SCAN run on WMoSiGe3 (Amm2) finished: formation enthalpy = -0.1 eV per atom
DFT (PBEsol) run on W5Ti4 (P-3m1, #164) finished: formation enthalpy = 0.0 eV per atom
mBEEF run on MoZrTaS6 (P3m1, #156) (remark: doubtful: it includes the strain energy of another functional's geometry) finished: formation enthalpy = -1.0 eV per atom
HSE06 hybrid DFT run on ZnCuAgSiTe4 (I-4, #82) (remark: doubtful: it includes the strain energy of another functional's geometry) finished: formation enthalpy = -0.3 eV per atom